Compound; Space group; Method; E_f [eV atom⁻¹]
Mo2FeB2; P4/mbm; DFT-r2SCAN; -0.5
LiMn3S6; P-3m1, No. 164; r2SCAN+rVV10; -0.9